Calculated properties

β-Sn3N4 [P63/m] / PBE (remark: doubtful: the gap is so narrow that the bands may be inverted) / hole mass (harmonic mean over directions): 3.125 m_e
orthorhombic Zn2CdSe3 [Cmc2_1] / r²SCAN / hole mass (harmonic mean over directions): 0.314 m_e
h-WO3 [P6/mmm] / r²SCAN / hole mass (harmonic mean over directions): 1.872 m_e
orthorhombic MgCdZn2O4 [Pmm2] / PBE (remark: doubtful) / hole mass (harmonic mean over directions): 0.501 m_e
rhombohedral Zn6SSe5 [R3] / BLYP / hole mass (harmonic mean over directions): 0.303 m_e
Cd3Te3O10 [P21] / PBE / hole mass (harmonic mean over directions): 2.810 m_e
orthorhombic CuBF4 [Cmcm] / LAK (remark: doubtful) / hole mass (harmonic mean over directions): 8.066 m_e
tetragonal LuTaO4 [P-4m2] / PBEsol / hole mass (harmonic mean over directions): 1.424 m_e
delafossite CuRhO2 [R-3m], -1.6% uniaxial strain parallel to [1-100] / optB88-vdW (remark: doubtful) / hole mass (harmonic mean over directions): 1.977 m_e
Sr2HgB2O6 [R-3m], -2% biaxial strain in the (0001) plane / LAK (remark: doubtful) / hole mass (harmonic mean over directions): 1.269 m_e
ZnSiN2 [R3m] / PBEsol / hole mass (harmonic mean over directions): 0.564 m_e
rhombohedral BiAlO3 [R3c], +2.4% uniaxial strain along [0001], other dimensions held / PBEsol (remark: doubtful) / hole mass (harmonic mean over directions): 2.166 m_e